Simulation summary

crystal; space group; case; functional; remark; result; experimental value
wurtzite SiGe; P63mc; -; revTPSS; doubtful: it includes the strain energy of another functional's geometry; energy of formation 0.0 eV/atom; -
NbRu; R-3m, no. 166; -; DFT (PBE); -; "density of states within about 0.2 eV of the Fermi level 1.245 states/eV per atom; mean Fermi velocity 4.309 10⁵ m/s"; -
In5GaBi6; P-4m2; +1.5% biaxial strain in the (100) plane; DFT (PBEsol); -; theoretical band gap 0.0 eV; -
3R-copper indium oxide; -; +2% biaxial strain in the (0001) plane; DFT (PBE); -; "lattice constant a 3.415 Å; lattice constant c 17.27 Å; density 6.011 g/cm³; mean distance to the nearest neighbour 1.940 Å; shortest distance from In to its first shell of neighbours 2.225 Å; longest distance from In to its first shell of neighbours 2.225 Å"; unstrained CuInO2 (delafossite, R-3m): a = 3.292, c = 17.388 Å